Calculated properties

Formula, Symmetry, Theory, Remark, Formation energy per atom [eV/atom]
RuAgCsBr₆, "P312, #149", PBEsol, -, -0.7
Sc₄PSeS₂, "Imma, #74", PBEsol, -, -1.8
TiHf₂Zr₃Ge₂P, "Amm2, #38", LDA, doubtful: it includes the strain energy of another functional's geometry, -1.0
In₃Sr₂Ba, "P4/mmm, #123", r2SCAN, -, -0.5
NiPtCo₂Fe₆, "P4mm, #99", HSE06, -, -0.3
IrLiCs₂Br₆, "P3̄m1, #164", PBEsol, -, -1.3
Zn₄HgSe₃STe, "Pm, #6", PBEsol, -, -0.5
Mo₃Cr₆V₃Ge₄, "P1, #1", HSE06, doubtful: it includes the strain energy of another functional's geometry, 0.2
In₂Pt₃Sb, "Cmcm, #63", HSE06, doubtful: it includes the strain energy of another functional's geometry, -0.7
AgPt, "R3̄m, #166", PET-OMAD-S (machine-learned potential), -, 0.0
CuNbO3, P21/c, r2SCAN, -, -2.2
Na2AlScTeSe3, C2/m, PET-OMat-S (machine-learned potential), -, -1.1
Cd₄AsSe₂I, "I4̄2m, #121", optPBE-vdW, doubtful: it includes the strain energy of another functional's geometry, -0.5
Ba2SiSe3S2, Cm, PBEsol, -, -1.3
Ca₇Ba₂Se₃Te₆, "Cm, #8", r2SCAN, -, -2.0
Bi₃Ba, "Pm3̄m, #221", HSE06, doubtful: it includes the strain energy of another functional's geometry, -0.5